Simulation summary

crystal, case, theory, remark, "defect formation energy, q = -1 [eV]"
chlorine interstitial in melt-quenched amorphous InGaZnO4 (270 K/ps), "mean over sites, Fermi level at the conduction band minimum, against ½Cl2", r²SCAN, a learned potential made the glass; not checked against measurements, -1.18